Simulation summary

tetragonal AlTiN2 in I41/amd, no. 141, helium interstitial, another low-energy site, He with 1 Al and 2 N neighbors, 0.95 Å from the nearest ideal Al lattice position by DFT-r2SCAN -> shortest helium-aluminum distance 1.48 Å, shortest helium-nitrogen distance 1.83 Å